First-principles data

* Ca4Mg3 in I4/mmm, (110) surface: r2SCAN meta-GGA surface energy 0.59 J/m2
* Ti₄N(001) surface in No. 12, slab: large: r2SCAN meta-GGA adsorption energy of F by r2SCAN -3.041 eV
* Cs2RbYF6 in Fm-3m, (100) surface: r2SCAN meta-GGA (remark: perhaps lowered by a distortion) surface energy 0.30 J/m2
* HfGa8C7 in R-3m: the study of doping limits (r²SCAN, against HSE06's band edges) n-type doping limit below the conduction-band bottom -0.35 eV, p-type doping limit above the valence-band top 0.03 eV
* WTiTlO₅F in No. 46: r2SCAN meta-GGA volume 15.1 Å³/atom
* Ir₅Fe in No. 65: r2SCAN meta-GGA volume 13.9 Å³/atom
* 1T-TiTe2 in P-3m1: r2SCAN meta-GGA density 5.82 g/cm³, cohesive energy 3.90 eV/atom, states at Fermi level 0.385 per eV per atom; vs measured: density = 6.24 g/cm³, cohesive energy = 3.84 eV per atom (heats of formation)
* WY₃O₇ in No. 20: HSE06 with spin-orbit coupling where it matters, over all directions (remark: without spin-orbit coupling) mean electron mass 1.02 m_e
* Pd₃Mo₂ in No. 12: r2SCAN meta-GGA density 11.35 g/cm³, energy above competing phases 76 meV/atom, cohesive energy 4.71 eV/atom, states at Fermi level 0.84 per eV per atom
* GaEu₂Si in No. 38: r²SCAN+rVV10 shear modulus 32 GPa, Young's modulus 78 GPa
* stannite-type SnHgCu₂Te₄: r²SCAN+rVV10 elongation of the equilibrium shape 1, flatness of the equilibrium shape 1.094, share of the equilibrium shape on its main form of face 31 %, mean surface energy of the equilibrium shape 0.46 J/m², formation energy of a 5 nm particle -0.058 eV per atom, sphericity of the equilibrium shape 0.96
* Pb₂LaNa(311) surface in No. 123: DFT-LDA work function 3.24 eV
* CuHgInTe3 in Cm: r²SCAN+rVV10 volume 31.5 Å³/atom
* ordered Na₂Se₀.₅S₀.₅ in No. 123: the study of doping limits (r²SCAN+rVV10, against HSE06's band edges) n-type doping limit below the conduction-band bottom -0.73 eV, p-type doping limit above the valence-band top 0.60 eV
* Pb₂BaBr₆ in No. 162: HSE06 hybrid DFT theoretical least direct gap 4.07 eV
* Ruddlesden–Popper Ti₃Sr₄O₁₀: HSE06 (on a learned potential's structures, which DFT didn't relax again where its forces were small, with any size correction from that potential's own relaxations, and in HSE06's lattice) migration barrier for interstitial H in all three directions, by HSE06 0.884 eV
* 2H-BaNiO3 in P63/mmc: r²SCAN+U+rVV10 hole mass in the lightest direction 2.78 mₑ, hole mass in the heaviest direction 4.45 mₑ, distance from the holes' edge to the other spin's 0.00 eV, holes' distance to the next band at their edge 0.00 eV
* MnBi₂Se₄ in No. 12: r²SCAN+rVV10 volume 26.5 Å³/atom
* AlFe₃Sc₂ in No. 194: r2SCAN meta-GGA largest atomic moment 2.42 μB, magnetisation 0.00 T, size of the spin polarisation at Fermi level 0.00 %, lead of parallel spins over the best other order -22 meV per magnetic atom
* Co₄Fe in No. 87: r2SCAN meta-GGA surface energy of the lowest termination of the easiest face 2.43 J/m², work function of the lowest termination of the easiest face 4.85 eV
* sulvanite NbCu₃S₄ in No. 215: HSE06 hybrid DFT theoretical least direct gap 3.12 eV, theoretical band gap with spin-orbit coupling 2.60 eV
* brookite TiO2 in Pbca, interstitial P: the study of a defect (r²SCAN, against HSE06's band edges) defect's formation energy in mid-gap, under the growth that favours it -4.09 eV
* ZrSrGe₂O₇ in No. 5: the study of doping limits (r²SCAN, against HSE06's band edges) n-type doping limit below the conduction-band bottom 1.37 eV, p-type doping limit above the valence-band top 1.73 eV
* Sc₂GeS in No. 141: r2SCAN meta-GGA volume 19.4 Å³/atom